Calculated properties

When SiF4 adsorbed on bare W(110) (coverage 0.88 per nm², intact) is calculated with rev-vdW-DF2 (remark: partly dissociated, with a bond stretched by over 18%; at best metastable, as a reacted form is lower in r2SCAN+rVV10), the shortest bond from adsorbate Si to surface W is 2.56 Å.